DFT results

## Co₃PdGe₄ [C2/m, #12]
MACE-MPA-0 (machine-learned potential) results
wavenumber of the lowest-lying optical phonon at the Brillouin zone centre (negative if imaginary): 60.71 cm-1

## ordered Hf₀.₅Ti₀.₅S₂ [Pc, #7]
PET-OMAD-S (machine-learned potential) results
wavenumber of the lowest-lying optical phonon at the Brillouin zone centre (negative if imaginary): 67.41 cm-1

## LiAgSe [P2₁, #4]
DFT (PBEsol) results
wavenumber of the lowest-lying optical phonon at the Brillouin zone centre (negative if imaginary): 28.36 cm-1

## ordered NiGe₀.₅Si₀.₅ [Pmm2, #25]
DFT (PBEsol) results
wavenumber of the lowest-lying optical phonon at the Brillouin zone centre (negative if imaginary): 147.4 cm-1